{"compound": "amorphous In-Ga-Zn oxide (In:Ga:Zn = 2:1:2)", "system": "In atom (bonded to 6 O at 2.11 to 2.30 Å), defect-free, quenched sample 3", "method": "r2SCAN with semicore states", "remark": "such values missed their lab check, which had only other elements; a learned potential made the glass", "C_Q(¹¹⁵In) [MHz]": 212}
{"compound": "gaseous Co(NMe2)", "system": "name: (dimethylamido)cobalt", "method": "ωB97X-D3(BJ)", "remark": "a ground state's spin is unsure", "Co partial atomic charge (Hirshfeld) [e]": 0.23, "Hirshfeld group charge q(NMe₂) [e]": -0.23, "net Hirshfeld spin population at the Co site": 1.86, "Hirshfeld spin density on the NMe2 ligand": 0.14}